Simulation summary

α-cristobalite SiO2(101) with a single-silanol density of 4.9 nm⁻², band of the O-H stretch of OH bonded to Ru (one mode per cell) at the reacting site after the step O-Ru(C5H5)* + H2O → O-Ru(OH)* + CpH (earlier: RuCp2 binds at O-H and loses Cp as CpH), slab model with a cell area of 1.6 nm² | r2SCAN+rVV10 (remark: not checked against measurements; the product may have lower forms) | out-of-plane IR intensity per cell: 23 km/mol
otherwise hydrogen-covered silicon (110) face, band of the symmetric Si-Cl stretch of Cl bonded to Si (mixed with the Si-Si stretch of Si bonded to three Cl and Si; the higher in wavenumber of 2 such; one mode per cell) at the reacting site after the step SiCl4(g) → SiCl3* + Cl* (at two bonded surface atoms (bare Si and bare Si)), slab model with a cell area of 1.3 nm² | PBEsol (remark: not checked against measurements; the product may have lower forms) | out-of-plane IR intensity per cell: 40 km/mol
β-Si3N4(0001) with 6.0 NH2 and 6.0 NH per nm², band of the bend of NH bonded to two Si (mixed with the antisymmetric Si-N stretch of NH bonded to two Si; the 2nd highest in wavenumber of 3 such; one mode per cell) at the reacting site before the step N-HfCl3* + NH3 → N-HfCl2(NH2)* + HCl (earlier: HfCl4 binds at N-H and loses Cl as HCl), 1.5 nm² cell | rev-vdW-DF2 (remark: not checked against measurements) | out-of-plane IR intensity per cell: 4.4 km/mol